At the DFT-PBEsol level, Cu substitution for Si at the (111) TB in MnP-type NiSi (1 solute atom per 1.14 nm²) (remark: not checked against measurements; the cut leaves faces that lie above the crystal's plain ones) shows a change in ideal work of separation per segregant atom, Rice-Wang thermodynamic model, segregant remaining at its as-fractured site (negative if embrittling) of -0.07 eV.

According to RPBE, As on the Si site at the Si-terminated NiSi2(111)/Si-terminated 3C-SiC(111) coincidence interface (1 solute per 1.13 nm², 9:13 surface unit cell match, twist angle 13.9°, SiC strain 2.9% and 2.9%) (remark: the same calculation in r2SCAN missed its lab check; an idealized interface, with no sites tried inside the SiC; the conductor would break within itself first; includes a transfer of charge that parted faces wouldn't have) has a change in Griffith work of interfacial separation per solute atom (Rice-Wang, negative if embrittling), solute on the SiC fracture surface of -1.83 eV.

According to DFT-PBEsol, Ni substituting for Al at the Σ3 (111)[1-10] symmetric tilt grain boundary in IrAl with the CsCl structure (1 solute atom per 0.62 nm²) (remark: not checked against measurements; the fracture surfaces are metastable) has a change in Griffith work of interfacial separation per solute atom (Rice-Wang, negative if embrittling), solute at the energetically preferred site on either fracture surface of -0.12 eV.

According to DFT-r2SCAN, interfacial Sn at coincident Mo(110)/w-AlN(000-1) (N-terminated) (1 solute per 0.84 nm², 6:5 surface unit cell match, twist angle 19.5°, AlN strain 1.4% and -0.6%) (remark: this method missed its lab check; an idealized interface, with no sites tried inside the AlN) has a ΔW_sep per solute atom (Rice-Wang), solute on the Mo fracture surface, negative for embrittlement of -2.16 eV and a work of separation with solute minus that without, per area (solute on the Mo side of the fracture) of -0.41 J/m2.

At the DFT-PBEsol level, S at the fcc Au Σ5 (210)[001] symmetric tilt GB (1 solute atom per 0.76 nm²) (remark: only its sign in r2SCAN was checked against measurements) shows a change in Griffith work of interfacial separation per solute atom (Rice-Wang, negative if embrittling), solute at the energetically preferred site on either fracture surface of -1.45 eV.

At the DFT-PBEsol level, interfacial Mg at coincident Cu(111)/w-AlN(0001) (Al-terminated) (1 solute per 0.72 nm², 13:9 surface unit cell match, twist angle 13.9°, AlN strain -2.2% and -2.2%) (remark: the same calculation in r2SCAN missed its lab check; an idealized interface, with no sites tried inside the AlN; the conductor would break within itself first; includes a transfer of charge that parted faces wouldn't have) shows a change in Griffith work of interfacial separation per solute atom (Rice-Wang, negative if embrittling), solute on the AlN fracture surface of -0.09 eV.

At the DFT-r2SCAN level, nickel at the coincidence-lattice interface of rhodium (111) with the oxygen-terminated (0001) face of α-quartz SiO2 (1 solute per 0.81 nm², 13:4 surface unit cell match, twist angle 13.9°, SiO2 strain -1.5% and -1.5%) (remark: this method missed its lab check; an idealized interface, with no sites tried inside the SiO2; the host has moments that may be an artifact; the fracture surfaces are metastable; the bare oxygen-rich face may have a lower form) shows a ΔW_sep per solute atom (Rice-Wang), solute on the Rh fracture surface, negative for embrittlement of 0.45 eV and a work of separation with solute minus that without, per area (solute on the Rh side of the fracture) of 0.09 J/m2.

According to DFT-PBEsol, Ag substituting for Al at the Σ3 (112)[1-10] symmetric tilt grain boundary in RhAl with the CsCl structure (1 solute atom per 0.87 nm²) (remark: not checked against measurements) has a change in Griffith work of interfacial separation per solute atom (Rice-Wang, negative if embrittling), solute at the energetically preferred site on either fracture surface of -0.14 eV.

According to DFT-r2SCAN, S at the (10-13)[1-210] symmetric tilt grain boundary in hcp Ru (one solute atom per 0.67 nm²) (remark: only its sign was checked against measurements; the host has moments that may be an artifact) has a change in Griffith work of interfacial separation per solute atom (Rice-Wang, negative if embrittling), solute at the energetically preferred site on either fracture surface of -3.54 eV and a segregation-induced change in ideal work of fracture per unit area, solute at its most stable site on either fracture surface of -0.85 J/m2.

At the RPBE level, magnesium at the [1-10] tilt Σ11 (332) symmetric coincidence-site-lattice grain boundary in FCC Cu (1 solute atom per 1.20 nm²) (remark: only its sign in r2SCAN was checked against measurements) shows a change in Griffith work of interfacial separation per solute atom (Rice-Wang, negative if embrittling), solute at the energetically preferred site on either fracture surface of -0.01 eV.

According to DFT-r2SCAN, Mn substituting for Al at the Al3Sc(111)/N-terminated WC-type TaN(0001) coincidence interface (1 solute per 0.87 nm², 1:4 surface unit cell match, twist angle 0°, TaN strain -1.6% and -1.6%) (remark: this method missed its lab check; an idealized interface, with no sites tried inside the TaN; the conductor would break within itself first; the fracture surfaces are metastable) has a change in Griffith work of interfacial separation per solute atom (Rice-Wang, negative if embrittling), solute on the TaN fracture surface of -0.69 eV and a ΔW_sep/A, solute on the TaN fracture surface of -0.13 J/m2.

According to RPBE, Cr at the coincidence interface of Mo(110) with bcc Ta(110) (one solute atom per 0.63 nm², matched at 9:8 surface cells, rotated by 19.5°, Ta strained by 1.1% and 1.1%) (remark: the same calculation in r2SCAN missed its lab check; an idealized interface, with no sites tried inside the Ta; an atom of the conductor has entered the other material) has a ΔW_sep per solute atom (Rice-Wang), solute on the Ta fracture surface, negative for embrittlement of -0.28 eV.

According to DFT-PBEsol, germanium at the coincidence-lattice interface of rhodium (111) with the titanium-terminated (111) face of TiN (1 solute per 1.00 nm², 16:13 surface unit cell match, twist angle 13.9°, TiN strain -0.4% and -0.4%) (remark: the same calculation in r2SCAN missed its lab check; an idealized interface, with no sites tried inside the TiN; the conductor would break within itself first) has a ΔW_sep per solute atom (Rice-Wang), solute on the Rh fracture surface, negative for embrittlement of -0.93 eV.

According to DFT-PBEsol, Ru_Si at the coincidence-site interface between C54 TiSi2(001) and 3C-SiC(111) terminated by Si (solute coverage of one atom per 0.59 nm², surface unit cells matched 3:7, relative rotation 10.7°, 1.6% and 1% strain on SiC, a < b < c setting) (remark: the same calculation in r2SCAN missed its lab check; an idealized interface, with no sites tried inside the SiC; may depend strongly on the coverage) has a change in Griffith work of interfacial separation per solute atom (Rice-Wang, negative if embrittling), solute on the TiSi2 fracture surface of 0.90 eV.

At the RPBE level, Cu at the coincidence interface of Mo(110) with Si-terminated 3C-SiC(111) (one solute atom per 0.84 nm², matched at 6:5 surface cells, rotated by 19.5°, SiC strained by 2.3% and 0.2%) (remark: the same calculation in r2SCAN missed its lab check; an idealized interface, with no sites tried inside the SiC; includes a transfer of charge that parted faces wouldn't have) shows a change in Griffith work of interfacial separation per solute atom (Rice-Wang, negative if embrittling), solute on the SiC fracture surface of -0.56 eV.

According to RPBE, interfacial Sn in the Rh(111)/Ta-TaN(0001) coincidence interface (Ta-terminated TaN, WC structure type) (1 solute per 1.00 nm², 16:13 surface unit cell match, twist angle 13.9°, TaN strain 1.5% and 1.5%) (remark: the same calculation in r2SCAN missed its lab check; an idealized interface, with no sites tried inside the TaN; the conductor would break within itself first) has a ΔW_sep per solute atom (Rice-Wang), solute on the Rh fracture surface, negative for embrittlement of -1.03 eV.

At the DFT-PBEsol level, N at the Cu(111)/Ta-terminated rock-salt TaN(111) coincidence interface (1 solute per 0.72 nm², 13:9 surface unit cell match, twist angle 13.9°, TaN strain -2.3% and -2.3%) (remark: the same calculation in r2SCAN missed its lab check; an idealized interface, with no sites tried inside the TaN; the partner has distorted; the conductor would break within itself first) shows a change in Griffith work of interfacial separation per solute atom (Rice-Wang, negative if embrittling), solute on the TaN fracture surface of -2.09 eV.

At the DFT-PBEsol level, Zr at the coincidence interface of Ru(0001) with N-terminated TiN(111) (one solute atom per 1.01 nm², matched at 16:13 surface cells, rotated by 13.9°, TiN strained by 0.3% and 0.3%) (remark: the same calculation in r2SCAN missed its lab check; an idealized interface, with no sites tried inside the TiN) shows a ΔW_sep per solute atom (Rice-Wang), solute on the Ru fracture surface, negative for embrittlement of 1.27 eV.

At the DFT-PBEsol level, P-segregated Ir(111)/TiN(001) coincidence interface (1 solute per 1.02 nm², 16:11 surface unit cell match, twist angle 4.3°, TiN strain 3.6% and 0.3%) (remark: the same calculation in r2SCAN missed its lab check; an idealized interface, with no sites tried inside the TiN) shows a ΔW_sep per solute atom (Rice-Wang), solute on the Ir fracture surface, negative for embrittlement of -1.95 eV.

At the DFT-r2SCAN level, interfacial B at coincident Ir(111)/w-AlN(000-1) (N-terminated) (1 solute per 0.77 nm², 4:3 surface unit cell match, twist angle 30°, AlN strain 1% and 1%) (remark: this method missed its lab check; an idealized interface, with no sites tried inside the AlN; the fracture surfaces are metastable) shows a ΔW_sep per solute atom (Rice-Wang), solute on the Ir fracture surface, negative for embrittlement of -0.74 eV and a work of separation with solute minus that without, per area (solute on the Ir side of the fracture) of -0.15 J/m2.

At the r²SCAN+rVV10 level, Zn at the coincidence interface of Mo(110) with two sheets of graphene (one solute atom per 1.12 nm², matched at 16:22 surface cells, rotated by 6.2°, graphene strained by -0.1% and -2.6%) (remark: the same calculation in r2SCAN missed its lab check; an idealized interface, with no sites tried inside the graphene) shows a ΔW_sep per solute atom (Rice-Wang), solute on the Mo fracture surface, negative for embrittlement of -0.15 eV and a work of separation with solute minus that without, per area (solute on the Mo side of the fracture) of -0.02 J/m2.

At the DFT-PBEsol level, Ni substituting for Sc at the Σ5 (310)[001] symmetric tilt grain boundary in L1_2-Al3Sc (1 solute atom per 1.06 nm²) (remark: not checked against measurements) shows a change in ideal work of separation per segregant atom, Rice-Wang thermodynamic model, segregant remaining at its as-fractured site (negative if embrittling) of 0.85 eV.

At the DFT-r2SCAN level, substitutional Cl on the Si site at the Si-terminated CoSi2(111)/Ta-terminated WC-type TaN(0001) coincidence interface (1 solute per 0.86 nm², 7:12 surface unit cell match, twist angle 10.9°, TaN strain -2.2% and -2.2%) (remark: this method missed its lab check; an idealized interface, with no sites tried inside the TaN; the conductor would break within itself first) shows a change in Griffith work of interfacial separation per solute atom (Rice-Wang, negative if embrittling), solute on the CoSi2 fracture surface of -2.40 eV and a ΔW_sep/A, solute on the CoSi2 fracture surface of -0.45 J/m2.

At the DFT-r2SCAN level, Mn substituting for Cu at the coincidence interface of Al-terminated θ-CuAl2(001) with Ti(0001) (solute coverage 1 atom per 1.08 nm², 3:15 coincidence cell, 15° rotation, Ti strained 0.1% and -3.6%) (remark: this method missed its lab check; an idealized interface, with no sites tried inside the Ti; the partner has distorted; the host has moments that may be an artifact; the interface was relaxed in a higher electronic state; the conductor would break within itself first; the fracture surfaces are metastable) shows a change in Griffith work of interfacial separation per solute atom (Rice-Wang, negative if embrittling), solute on the CuAl2 fracture surface of 0.15 eV and a ΔW_sep/A, solute on the CuAl2 fracture surface of 0.02 J/m2.